Simulation summary

polar orthorhombic HfO2 (space group Pca2₁), ε_xx = ε_yy = -1% referred to the polar phase's (011) plane, this phase's own lowest-energy orientation | r2SCAN (remark: not checked against measurements) | energy relative to the polar o-phase (Pca2_1) film 0.0 meV per formula unit